pristine RuAl (110) facet, surface Ru atom (bonded to 6 Al and 4 Ru, and to Si and Cl of the adsorbate; 0.2 Å above the adsorbate-free surface's top heavy atom; one of 2 alike) beside reacted Si2Cl6 (split into Cl3Si2 (on Ru) and 3 × Cl (on Al and Ru)), at a coverage of 1.00/nm²; r2SCAN ΔSCF on r2SCAN+rVV10 geometries (remark: its lab check passed, but had no case like this; other products may be lower); core-level Ru 3d5/2 binding-energy shift (relative to the substrate's own line): 0.38 eV; initial-state part of the Ru 3d5/2 shift (relative to the substrate's own line): 0.37 eV; final-state (screening) part of the Ru 3d5/2 shift (relative to the substrate's own line): 0.01 eV